DFT results

PBEsol predicts that gamma-TiCu [P4/nmm] (at 1.5 GPa) has a density of states N(E) averaged over approximately E_F ± 0.2 eV of 0.595 states/eV per atom and a mean carrier speed at the Fermi energy of 3.974 10⁵ m/s.

rVV10 gives B2 YIr [#221] (remark: doubtful: the k-mesh, or the interpolation on it, may be too coarse) a density of states N(E) averaged over approximately E_F ± 0.2 eV of 0.268 states/eV per atom and a mean carrier speed at the Fermi energy of 2.285 10⁵ m/s.

PBEsol gives ThPd2Si2 [I4/mmm] (+1.6% biaxial strain in the (001) plane) a density of states N(E) averaged over approximately E_F ± 0.2 eV of 0.439 states/eV per atom, an E_strained − E_unstrained of 5.302 meV/atom and a ⟨σ_∥⟩ (tension positive) of 2.828 GPa.

r2SCAN predicts that CoPdGe2 [#4] has a density of states N(E) averaged over approximately E_F ± 0.2 eV of 0.468 states/eV per atom.

PBE predicts that SbAl2NP2 [#119] (remark: doubtful) has a density of states N(E) averaged over approximately E_F ± 0.2 eV of 0.233 states/eV per atom.

PBEsol+SOC predicts that YLuSbBi [#160] has a density of states N(E) averaged over approximately E_F ± 0.2 eV of 0.172 states/eV per atom and a mean carrier speed at the Fermi energy of 6.941 10⁵ m/s.

r2SCAN predicts that Nb4C3N [#221] (remark: doubtful) has a density of states N(E) averaged over approximately E_F ± 0.2 eV of 0.365 states/eV per atom.

PBE gives Ta3W2C5 [#139] (+0.8% biaxial strain in the (001) plane) a density of states N(E) averaged over approximately E_F ± 0.2 eV of 0.371 states/eV per atom, an E_strained − E_unstrained of 3.527 meV/atom and a ⟨σ_∥⟩ (tension positive) of 6.380 GPa.

PBE predicts that ordered W0.875Mo0.125 [#115] (remark: doubtful) has a density of states N(E) averaged over approximately E_F ± 0.2 eV of 0.392 states/eV per atom.

r2SCAN predicts that Pd3NiGe4 [#6] has a density of states N(E) averaged over approximately E_F ± 0.2 eV of 0.261 states/eV per atom.

PBEsol gives ScTi6Nb [#187] (+4.5% shear strain between [1-100] and [0001]) a density of states N(E) averaged over approximately E_F ± 0.2 eV of 1.129 states/eV per atom, an E_strained − E_unstrained of 3.831 meV/atom and a shear stress of 1.526 GPa.

rev-vdW-DF2 gives Heusler LiPd2Ge [#225] a density of states N(E) averaged over approximately E_F ± 0.2 eV of 0.465 states/eV per atom and a mean carrier speed at the Fermi energy of 6.910 10⁵ m/s.